Calculated properties

Within transition-state theory on r2SCAN+rVV10, the reaction [C4H9S]* + ZnEt2 → Et* + [C4H9S]ZnEt (ZnEt2 = diethylzinc) at a full inhibitor layer of butanethiol (bound by BuSH → C4H9S* + ½ H2; 5.6 per nm²) on TiN (100), bare (surface cell area 1.78 nm², p = 10 Pa) (remark: not checked against measurements; from a constrained structure, not a true saddle; in the adsorbed product the ligand only bridges to the surface; the products lie above the transition state; the reference layer relaxed to a lower form; the top may be a constrained point on the way into the layer; with estimated vibrations) is found to have a log10 of the rate constant of the reverse reaction in s⁻¹ at 250 °C of 10.2.